DFT results

We ran DFT-r2SCAN on an extra H atom in amorphous Ru70Ta30 (in one cell, at the most stable site, with nearby atoms Ru 1.79, Ru 1.88, Ta 2.11, Ta 2.24 Å away, without zero-point energy) (remark: this method missed its lab check on diffusion barriers; a learned potential made the glass) and found that its solution energy at the most stable site (per atom, from H2 gas) is -0.11 eV.
When an added carbon atom in amorphous W₃₆Si₁₄N₅₀ (in one cell, at the most stable site, with nearby atoms Si 1.83, W 2.09, W 2.15, W 2.31 Å away, without zero-point energy) is calculated with DFT-r2SCAN (remark: not checked against measurements; the glass itself settled at a site, which makes this unsure; a most stable site has a host atom moved to another place, and a lower one may have been missed; a learned potential made the glass), the solution energy at the most stable site (per atom, from diamond) is -0.17 eV.
We ran DFT-r2SCAN on an extra F atom in amorphous W4N (in one cell, at the most stable site, with nearby atoms W 2.12, W 2.17, W 2.28 Å away, without zero-point energy) (remark: not checked against measurements; a cell of the glass isn't fully settled; a learned potential made the glass) and found that its solution energy at the most stable site (per atom, from F2 gas) is -2.71 eV.
When an added fluorine atom in amorphous W₆₄B₂₀N₁₆ (single-cell value, strongest binding site, W neighbor distances 2.10/2.38/2.39 Å, w/o ZPE) is calculated with RPBE on rescaled r²SCAN geometries (remark: not checked against measurements; a cell of the glass isn't fully settled; a most stable site has a host atom moved to another place, and a lower one may have been missed; a learned potential made the glass), the solution energy at the most stable site (per atom, from F2 gas) is -1.68 eV.
When an added chlorine atom in amorphous W₆₄B₂₀N₁₆ (in one cell, at the most stable site, with nearby atoms W 2.43, W 2.43, W 2.44, W 2.54, N 2.72, N 2.76, W 2.84 Å away, without zero-point energy) is calculated with PBEsol on rescaled r²SCAN geometries (remark: not checked against measurements; a most stable site has a host atom moved to another place, and a lower one may have been missed; a learned potential made the glass), the solution energy at the most stable site (per atom, from Cl2 gas) is 0.95 eV.
We ran RPBE on rescaled r²SCAN geometries on an added boron atom in amorphous Ti₃₇Al₂₇C₃₆ (in one cell, at the most stable site, with nearby atoms C 1.53, C 1.68, Ti 2.23, Ti 2.32, Ti 2.38, Ti 2.40, Ti 2.41, Ti 2.54, Ti 2.66 Å away, without zero-point energy) (remark: not checked against measurements; a most stable site has a host atom moved to another place, and a lower one may have been missed; a learned potential made the glass) and found that its solution energy at the most stable site (per atom, from α-rhombohedral B) is -0.80 eV.
When an extra N atom in amorphous W64B20N16 (in one cell, at the most stable site, with nearby atoms W 2.04, W 2.08, W 2.08, W 2.26, W 2.32 Å away, without zero-point energy) is calculated with DFT-r2SCAN (remark: not checked against measurements; a site's energy may be too low, if the glass itself settled; a most stable site has a host atom moved to another place, and a lower one may have been missed; a learned potential made the glass), the solution energy at the most stable site (per atom, from N2 gas) is -1.48 eV.
We ran PBEsol on rescaled r²SCAN geometries on an added chlorine atom in amorphous Mo₂C (averaged over structural models, ZPE neglected) (remark: not checked against measurements; a site's energy may be too low, if the glass itself settled; a most stable site has a host atom moved to another place, and a lower one may have been missed; the glass itself settled at a site, which makes this unsure; a learned potential made the glass) and found that its solution energy at the most stable site (per atom, from Cl2 gas) is 0.60 eV.
When an added hydrogen atom in amorphous W₆₄B₂₀N₁₆ (single-cell value, strongest binding site, W neighbor distances 1.87/1.95/1.95 Å, w/o ZPE) is calculated with RPBE on rescaled r²SCAN geometries (remark: not checked against measurements; a learned potential made the glass), the solution energy at the most stable site (per atom, from H2 gas) is 0.04 eV.
We ran RPBE on rescaled r²SCAN geometries on an added nitrogen atom in amorphous Ta₅₀C₂₅N₂₅ (single cell, most stable site, neighbours Ta 2.02, 2.06, 2.12, 2.27, 2.58 Å, no ZPE) (remark: not checked against measurements; a cell of the glass isn't fully settled; a most stable site has a host atom moved to another place, and a lower one may have been missed; a learned potential made the glass) and found that its solution energy at the most stable site (per atom, from N2 gas) is -1.53 eV.
We ran DFT-r2SCAN on an extra S atom in amorphous WN (mean over cells, without zero-point energy) (remark: not checked against measurements; the glass itself settled at a site, which makes this unsure; a most stable site has a host atom moved to another place, and a lower one may have been missed; a learned potential made the glass) and found that its solution energy at the most stable site (per atom, from triplet S2 gas) is -0.95 eV.